Simulation summary

## copper magnesium manganese oxide CuMgMn₃O₈ (#12)
r2SCAN+U results
effective mass of holes in the a direction: 1.3 m0
effective mass of holes in the b direction: 3.6 m0
mh* (⊥ ab plane): 24 m0